DFT results

1. ZrSe2S (space group P21/m, monoclinic): r2SCAN+rVV10 rigidity modulus 26 GPa, tensile modulus 63 GPa